formula  symmetry  case  functional  remark  result
Pb3CdSSe3  Cm  (010) surface, 4.2 Å film  HISS  -  IP 5.61 eV
Ti2MnFe(110) surface  Fm-3m, #225  film 8.3 angstroms in thickness  DFT-r2SCAN  doubtful  E_vac − E_F 4.54 eV
Nb2MoCN2  P3m1, #156  neutral nitrogen-on-carbon antisite (N_C), supercell size: 24 atoms  optB88-vdW  -  density of states N(E) averaged over approximately E_F ± 0.4 eV 0.180 states/eV per atom
Ti4Ir7Si6  Im-3m, #229  niobium incorporated on the titanium sublattice (Nb_Ti), substituted fraction x = 1/8  optPBE-vdW  -  density of states N(E) averaged over approximately E_F ± 0.4 eV 0.779 states/eV per atom
SrCaAuZn  Amm2, #38  -  DFT-PBEsol  -  volume 27.2 Å^3/atom
CuGa4  P3121  -  DFT-r2SCAN  -  density of states N(E) averaged over approximately E_F ± 0.4 eV 0.326 states/eV per atom
CdCr2SnO6  R3, #146  -  DFT-PBEsol  -  maximum site-projected spin moment 2.810 μB
Mn3B4  C2/m  -  PBEsol+DMFT  -  maximum dynamically screened moment of a d shell in the paramagnetic state 1.514 μB; maximum short-time (τ = 0) d-shell moment 2.358 μB; quasiparticle mass renormalisation 3.903
SrPbSe2  P4/mmm  (110) surface, 18.4 Å film  DFT (LDA)  -  E_vac − E_CBM 3.43 eV
Si2CSn(100) surface  Fmm2, #42  film 9.2 angstroms in thickness  DFT (LDA)  -  E_vac − E_CBM 4.39 eV
Ru2Ir3Co2(001) surface  C2/m, #12  film 15.6 angstroms in thickness  DFT-HSE06  -  E_vac − E_F 5.37 eV
anticotunnite lithium sulfide  -  neutral lithium vacancy (V_Li) (4-fold site), supercell size: 48 atoms, chemical potential limit: Li-rich  WC  doubtful: it includes the strain energy of another functional's geometry  energy of formation 3.14 eV
scheelite strontium tungstate(101) surface  -  film 9.8 angstroms in thickness  DFT-HSE06  -  calculated band gap 6.07 eV
NbVCo2  P4/mmm, #123  -  DFT-HSE06  -  density of states N(E) averaged over approximately E_F ± 0.2 eV 0.490 states/eV per atom; spin polarization ratio near the Fermi energy -1.35 %; maximum site-projected spin moment 1.766 μB
CrIrGa2  Fm-3m, #225  -  DFT-PBEsol  -  θ_D from the mean sound velocity 310.8 K
Y2Pd2Si  C2/m, #12  -  DFT-r2SCAN  -  volume 20.1 Å^3/atom
Ca2ZnGa4Al3  P-4m2, #115  cadmium incorporated on the zinc sublattice (Cd_Zn), substituted fraction x = 1/4  DFT-r2SCAN  -  density of states N(E) averaged over approximately E_F ± 0.4 eV 0.197 states/eV per atom
Y2CI2  R-3m, #166  -  r2SCAN+D3(BJ)  -  CBM effective mass 0.50 mₑ
Ca2MgPt7P3  I-4m2, #119  neutral magnesium self-interstitial (Mg_i), supercell size: 26 atoms, reference: pure elements  r2SCAN+rVV10  -  energy of formation -0.05 eV
In4AsSb3  Pm  neutral Sb-on-In antisite (site 1 of 4), 32-atom cell  DFT-r2SCAN  -  average outward displacement of the defect's nearest neighbors 0.126 Å; largest atomic shift in the host crystal 0.174 Å
Mg2CuGa8  Cmmm, #65  -  r2SCAN+D4  -  density of states N(E) averaged over approximately E_F ± 0.4 eV 0.336 states/eV per atom
Fr5AuBr4  Fmmm, #69  sulfur incorporated on the bromine sublattice (S_Br) (site 2 of 2), substituted fraction x = 1/12  DFT-HSE06  doubtful: the run may have ended in a false, metastable or unconverged electronic or spin state  energy of substitution 3.02 eV
Ag2Au6InSb  C2, #5  -  DFT-HSE06  -  density of states N(E) averaged over approximately E_F ± 0.4 eV 0.222 states/eV per atom; mixing energy relative to AgAu3Sb and AgAu3In in the C2/c structure -6.653 meV per atom
Li2BrI  Cm  (010) surface, 6.5 Å film  DFT-PBEsol  -  E_vac − E_CBM 1.98 eV